Computed values

compound	space group	system	theory	remark	total magnetic moment per atom [Bohr magnetons per atom]
Cr2AgS4	Fd-3m	spins tetrahedral	DFT-LDA	-	0.00
Mn13Sn3	Pm-3m, no. 221	-	DFT (r2SCAN)	doubtful: the cell isn't fully relaxed	2.89
NaLi2MoO4	I-42m, no. 121	-	r2SCAN-L	-	0.12
Co3Pd2Pt3	P3m1, no. 156	-	HSE12s	-	0.97